First-principles data

Within DFT (r2SCAN), a zirconium-on-scandium substitution (site 2 of 3) in Sc3 Se2 (Pnma, no. 62) (1 in 24) is found to have an a-axis length of 10.48 Å, a b of 3.694 Å, a length of lattice vector c of 10.30 Å, an avg. dopant–NN distance (4 neighbors) of 2.815 Å and a relative variation of the volume per atom of -0.101 %.
A lithium-on-chromium substitution in rock-salt CrN (1 in 16) was studied in DFT (r2SCAN) (remark: not the ground state), where its a-axis length equals 4.164 Å, its avg. dopant–NN distance (6 neighbors) equals 2.152 Å and its relative variation of the volume per atom equals -1.346 %.
V substituting for Ir (site 2 of 2) in TaIr (Pmma) (8.33% V) was studied in DFT (r2SCAN), where its a-axis length equals 13.83 Å, its b equals 2.904 Å, its length of lattice vector c equals 4.783 Å, its avg. dopant–NN distance (12 neighbors) equals 2.860 Å and its relative variation of the volume per atom equals 0.326 %.
Within DFT (r2SCAN), a chromium-on-tantalum substitution (6-fold site) in epsilon-TaN (P6̄2m, no. 189) (11.1% Cr) is found to have an a-axis length of 5.185 Å, a length of lattice vector c of 2.894 Å and a relative variation of the volume per atom of -1.135 %.
ZnC₄H₂O₄ (C2/c, no. 15) was studied in DFT-PBEsol, where its a-axis length equals 7.198 Å, its b equals 6.558 Å, its length of lattice vector c equals 13.35 Å and its lattice parameter β (conventional cell) equals 96.59 °.
Within DFT (r2SCAN), a hydrogen-on-nitrogen substitution in Al1 N1 Ti2 (P6₃/mmc, no. 194) (1 in 8) is found to have an a-axis length of 2.978 Å, a length of lattice vector c of 13.63 Å, an avg. dopant–NN distance (6 neighbors) of 2.146 Å and a relative variation of the volume per atom of 0.214 %.
A germanium-on-silicon substitution in C1 Sc3 Si1 (Pm3̄m, no. 221) (1 in 7) was studied in DFT (r2SCAN), where its a-axis length equals 4.421 Å, its avg. dopant–NN distance (12 neighbors) equals 3.137 Å and its relative variation of the volume per atom equals 0.142 %.
Within DFT (r2SCAN), a cadmium-on-palladium substitution in In1 Pd1 Sr1 (Pnma, no. 62) (1 in 8) is found to have an a-axis length of 7.665 Å, a b of 4.629 Å, a length of lattice vector c of 8.594 Å, an avg. dopant–NN distance (9 neighbors) of 3.182 Å and a relative variation of the volume per atom of 2.025 %.
Within DFT (r2SCAN), Ga substituting for Ge in BaInAuGe2 (I4mm) (1 in 10) is found to have an a-axis length of 4.773 Å, a length of lattice vector c of 10.82 Å, an avg. dopant–NN distance (4 neighbors) of 2.729 Å and a relative variation of the volume per atom of -0.083 %.
Within r2SCAN+rVV10, At2 Mn1 (C2/m, no. 12) is found to have an a-axis length of 7.342 Å, a b of 4.223 Å and a length of lattice vector c of 7.012 Å.
P substituting for Se in KBiSeTe (R3m) (1 in 7) was studied in DFT (r2SCAN), where its a-axis length equals 4.394 Å, its length of lattice vector c equals 24.11 Å, its avg. dopant–NN distance (6 neighbors) equals 3.083 Å and its relative variation of the volume per atom equals -0.527 %.
Within DFT (r2SCAN), Nb1 Ru2 Ta1 (P4/mmm, no. 123) is found to have an a-axis length of 3.050 Å, a length of lattice vector c of 3.391 Å, a volumetric mass density of 12.53 g/cm^3, a mean nearest-neighbor separation of 2.744 Å, a mean bond length at the Ta site for 14-fold coordination of 2.924 Å and a mean bond length at the Nb site for 14-fold coordination of 2.924 Å.
An antimony-on-selenium substitution in Ag1 La1 Se1 Sr1 Te2 (Cmcm, no. 63) (1 in 6) was studied in DFT (r2SCAN), where its a-axis length equals 4.513 Å, its b equals 14.80 Å, its length of lattice vector c equals 11.28 Å, its avg. dopant–NN distance (6 neighbors) equals 3.059 Å and its relative variation of the volume per atom equals 1.098 %.
Within DFT (r2SCAN), Al1 In1 Mg1 (P4/nmm, no. 129) is found to have an a-axis length of 3.094 Å, a length of lattice vector c of 13.11 Å, a volumetric mass density of 4.396 g/cm^3, a mean nearest-neighbor separation of 2.973 Å and a shortest interatomic distance d_min of 2.840 Å.
Within DFT (r2SCAN), Rh2Pd13 (P-1) is found to have an a-axis length of 4.780 Å, a b of 6.168 Å, a length of lattice vector c of 8.277 Å, a volumetric mass density of 11.83 g/cm^3, a mean nearest-neighbor separation of 2.731 Å and a shortest interatomic distance d_min of 2.686 Å.
Al9 Mo1 Pt1 W1 (P312, no. 149) was studied in DFT (r2SCAN), where its a-axis length equals 4.917 Å and its length of lattice vector c equals 8.641 Å.
V substituting for W in TaWMo3 (I4mm) (1 in 5) was studied in DFT (r2SCAN), where its a-axis length equals 3.169 Å, its length of lattice vector c equals 15.93 Å, its avg. dopant–NN distance (8 neighbors) equals 2.725 Å and its relative variation of the volume per atom equals -0.623 %.
antiperovskite Fe₃NiN was studied in DFT-PBEsol, where its a-axis length equals 3.700 Å. Experiment gives Fe3NiN (Pm-3m) a = 3.79 Å (cubic antiperovskite).
Hf1 Se2 Te2 Zr1 (Pm, no. 6) was studied in r2SCAN+D3(BJ), where its a-axis length equals 6.709 Å, its b equals 3.880 Å, its length of lattice vector c equals 13.08 Å, its volumetric mass density equals 6.663 g/cm^3, its mean nearest-neighbor separation equals 2.739 Å and its lattice parameter β (conventional cell) equals 90.11 °.
Within DFT (r2SCAN), Cs2 La1 Lu1 S4 (P3̄m1, no. 164) is found to have an a-axis length of 4.164 Å and a length of lattice vector c of 16.13 Å.
Within DFT (r2SCAN), Ga2 In5 P3 Sb4 (Cm, no. 8) is found to have an a-axis length of 7.542 Å, a b of 4.355 Å and a length of lattice vector c of 25.22 Å.
Within DFT (r2SCAN), Zn substituting for Ga (site 1 of 2) in Ga2AlAs3 (C2221) (1 in 8) is found to have an a-axis length of 5.654 Å, a b of 17.06 Å, a length of lattice vector c of 5.662 Å, an avg. dopant–NN distance (4 neighbors) of 2.441 Å and a relative variation of the volume per atom of -0.212 %.
Al5 Ga2 P7 (R3m, no. 160) was studied in DFT (r2SCAN), where its a-axis length equals 3.869 Å and its length of lattice vector c equals 66.33 Å.
Al1 As1 Ga5 N5 (P3m1, no. 156) was studied in DFT-PBEsol, where its a-axis length equals 3.277 Å and its length of lattice vector c equals 16.53 Å.